First-principles data

According to r²SCAN, a random alloy of Ni3Ge0.25Fe0.75 [Pm-3m, cubic] has a formation energy per atom of -0.15 eV atom⁻¹.

According to HSE, the Cl-P pair (Cl_C–P_C) in 4H-carborundum [P63mc, hexagonal] (remark: Cl_C–P_C(+4) may not be converged) has a pairing energy (> 0 is attractive) for E_F at the VBM of -1.31 eV.

At the HSE level, the (103) surface of BaAu2Se2 [I41/amd, tetragonal] (terminated by half a layer of Au, with Se beneath, from the bulk band edges) shows an E_vac − E_CBM of 3.01 eV.

According to r2SCAN+U, the (100) surface of orthoferrite TbFeO3 (terminated by 2 O, with Tb beneath, from the bulk band edges) (remark: 4f levels left out) has an E_vac − E_CBM of 3.55 eV.

At the r2SCAN+rVV10 level, the (001) surface of AsPO4 [Pnma, orthorhombic] (terminated by 2 O (out of PO2), with As, P (out of PO2) and O beneath) shows a calculated band gap at the surface of 4.69 eV.

According to r²SCAN, the (110) surface of Mn2Co21B6 [Fm-3m] (ending in Co over 4 Co) has a work function φ of 4.81 eV.

According to r2SCAN with HSE06 band edges, antisite Lu on the Na sublattice (Lu_Na) in Na2LuMoO4(PO4) [Ibca, orthorhombic] (remark: further charges may be stable) has an unpaired-electron count n_unp at a net charge of +2 of 0.00, an unpaired-electron count n_unp at a net charge of +1 of 1 and an unpaired-electron count n_unp at a net charge of 0 of 2.

According to r²SCAN, the vacancy-Li pair (v_Si–Li_i) in α-quartz silicon(IV) oxide [P3221, trigonal] (remark: the atom fills the vacancy; v_Si–Li_i(-3) may not be converged) has an ε(2−/3−) − E_v of 4.04 eV.

At the r²SCAN level, the (0001) surface of LaScNi2Ga2 [P-3m1, trigonal] (La-terminated, with NiGa beneath) shows a work function φ of 3.05 eV.

According to r²SCAN, a dilute Co solute in Sc6In2O [Fm-3m, cubic] (remark: it replaces In) has a ΔH_soln (at solute saturation) of 0.88 eV, a change in volume on solute incorporation of -9.6 Å³ per solute atom and an impurity moment μ_imp of -1.9 μ_B.

According to r2SCAN on a learned potential's paths, Si migration by the vacancy mechanism in C40 TaSi2 [P6422] (path: the easiest that leads in all three directions) has a 3D migration barrier of 0.95 eV.

According to r²SCAN, the (010) surface of ordered Ba0.5Sr0.5O2 [C2/m, monoclinic] (BaSrO4-terminated, with BaSrO4 beneath, from the bulk band edges) has an E_vac − E_CBM of 0.26 eV.